At the r2SCAN+rVV10 level, monoclinic Ba2N2S [C2/c, No. 15] shows an electron effective mass of 0.92 m_e.
At the r²SCAN level, monoclinic K2MgHfS4 [P2/m, No. 10] shows an electron effective mass of 0.61 m_e.
According to r2SCAN+U, monoclinic Ni2Mn3O8 [C2/m, No. 12] has an electron effective mass of 1.80 m_e.
According to r²SCAN, monoclinic KNaRuO4 [P21/m, No. 11] has an electron effective mass of 26.00 m_e.
At the r2SCAN+rVV10 level, monoclinic SrAgBr2Cl [P21/m, No. 11] shows an electron effective mass of 0.38 m_e.
According to r²SCAN, rhombohedral Rb2HgZr3O8 [R3m, No. 160] has an electron effective mass of 0.59 m_e.
According to r2SCAN+rVV10, tetragonal Ba2MnTe2F2 [P-4m2, No. 115] has an electron effective mass of 0.88 m_e.
At the r²SCAN level, trigonal YCuSe2 [P3m1, No. 156] shows an electron effective mass of 0.77 m_e.
At the r2SCAN+U level, Mn3Fe2Ge3O12 [Ia-3d] shows an electron effective mass of 3.00 m_e.
At the r2SCAN+rVV10 level, rhombohedral Cs3Er2Br9 [R-3c, No. 167] shows an electron effective mass of 3.70 m_e.
According to r²SCAN, trigonal Na3Cr2H9 [P-3m1, No. 164] has an electron effective mass of 1.10 m_e.
According to r²SCAN, monoclinic CuSc2(P2O7)2 [P21/c, No. 14] has an electron effective mass of 27.00 m_e.